Computed values

sphalerite zinc monoselenide, Li_Zn–V_Se pair, +1 charge state, C_3v configuration by RPBE at r2SCAN's lattice (remark: the structure may be metastable in r2SCAN) -> mean distance from Li to 3 Se neighbours (for the defect's Li, 64-site cell, one k-point) 2.396 Å